crystal, symmetry, system, theory, aluminum-27 nuclear quadrupole coupling eQV_zz/h [MHz], quadrupole asymmetry parameter, ∫(ρ↑ − ρ↓) dV over the atom's Voronoi cell [electrons], s-orbital spin population in the atom's PAW sphere [electrons], p-orbital spin population in the atom's PAW sphere [electrons], d-orbital spin population in the atom's PAW sphere [electrons]
wurtzite AlN, P63mc, "Be on Al's site next to Ge on Al's site, charge +1, spin 1/2, about C1 symmetry, nucleus: Al with 4 N at 1.86 to 1.90 Å, 1.89 Å from the atom with the most spin", HSE06, 4.78, 0.41, -0.002, -0.003, -0.005, 0.004